Simulation summary

- IrCu5Al6 [Immm]: DFT (r2SCAN) incompressibility 153 GPa
- C6H16Ag2Br4N2 [#14]: r2SCAN+rVV10 incompressibility 17 GPa
- Al1 Ba1 Pd1 Si2 [#119]: DFT (r2SCAN) incompressibility 82 GPa
- Al2 Co3 Ir1 Mn2 [#115]: DFT (r2SCAN) incompressibility 202 GPa
- B1 Ni4 Sc1 [#191]: DFT (r2SCAN) incompressibility 188 GPa
- Ga3 Mg3 Ni1 [#12]: DFT (r2SCAN) incompressibility 67 GPa
- CdO [P63/mmc]: DFT (r2SCAN) incompressibility 120 GPa [experiment: CdO (Fm-3m): bulk modulus 140 GPa]
- Bi1 Cr1 O6 Ta1 [#35]: r2SCAN+U incompressibility 192 GPa
- Bi2 Fe1 Hf2 Pt1 [#122]: DFT (r2SCAN) incompressibility 135 GPa
- Ca1 Ge2 Mg1 Pd2 [#164]: DFT (r2SCAN) incompressibility 80 GPa
- NbRhSb [F-43m]: DFT (r2SCAN) incompressibility 164 GPa
- Co1 Fe1 Ga1 Rh1 [#216]: DFT (r2SCAN) incompressibility 205 GPa
- Ag4 As3 Ba2 Sb1 [#115]: DFT (r2SCAN) incompressibility 63 GPa
- Ba8 In1 [#139]: DFT (r2SCAN) incompressibility 9 GPa
- Ca1 Rh2 Ta1 [#123]: DFT (r2SCAN) incompressibility 122 GPa
- SnH5C2PO3 [Cc]: r2SCAN+rVV10 incompressibility 17 GPa
- Na3Ag3W2O6F6 [R-3]: DFT (r2SCAN) incompressibility 58 GPa
- Mo1 Se1 Te3 W1 [#187]: r2SCAN+rVV10 incompressibility 43 GPa
- C2H6O6Zn [#14]: r2SCAN+rVV10 incompressibility 32 GPa
- V2Cr4Al3C3 [C2/c]: DFT (r2SCAN) incompressibility 157 GPa
- Fe1 Gd1 Si1 [#129]: DFT (r2SCAN) incompressibility 84 GPa
- La2 Pt4 Si3 Ti1 [#115]: DFT (r2SCAN) incompressibility 150 GPa
- Ba2 N1 Ni1 Pd1 [#123]: DFT (r2SCAN) incompressibility 65 GPa
- chalcopyrite copper indium telluride: r2SCAN+rVV10 incompressibility 52 GPa [experiment: bulk modulus 45.4 GPa (chalcopyrite)]